Simulation summary

crystal & symmetry & theory & N(E) within ~0.4 eV of EF [states/eV per atom] \\
\hline
Ca4Ag3Bi & R-3m & r²SCAN+D3(BJ) & 0.489 \\